Task: estimate the LAK with a full core hole on r²SCAN geometries result for an O atom (neighbours Ga at 1.99 Å (which has 5 O), In at 2.12 Å (6 O), In at 2.19 Å (6 O), In at 2.19 Å (6 O)) in amorphous InGaZnO4 (defect-free, quenched sample 6, 1 eV broadening, energy scale calibrated to ZnO's measured peak) (remark: such values missed their lab check; a learned potential made the glass).
Answer: E_onset (O K-edge, σ = 0.25 Mb) 532.31 eV, centroid energy of the O K-edge absorption spectrum between 528 and 548 eV 538.64 eV, O K-edge XANES peak energy (peak 1 of 3) 534.3 eV, photon energy of O K-edge absorption peak 2 of 3 538.0 eV and hν at O K-edge XAS peak 3 of 3 540.1 eV